Calculated properties

Task: estimate the HSE06 hybrid DFT result for rhombohedral ScGa(BO$_3$)$_2$ (01-12) (space group #148) (outermost layer BO, subsurface 2 O, from the bulk band edges).
Answer: CBM depth below vacuum 2.84 eV

Q: What does r2SCAN meta-GGA give for the (Ti$_{Al}$ + S$_{N}$) complex in wurtzite aluminium nitride?
A: The complex binding energy (S$_{N}$ (q = +1) + Ti$_{Al}$ (q = +1) ⇌ (S$_{N}$–Ti$_{Al}$) (q = +2), isolated defects minus complex) is -0.47 eV, the complex binding energy (S$_{N}$ (q = +1) + Ti$_{Al}$ (q = 0) ⇌ (S$_{N}$–Ti$_{Al}$) (q = +1), isolated defects minus complex) is 0.55 eV and the complex binding energy (S$_{N}$ (q = +1) + Ti$_{Al}$ (q = -1) ⇌ (S$_{N}$–Ti$_{Al}$) (q = 0), isolated defects minus complex) is 1.48 eV.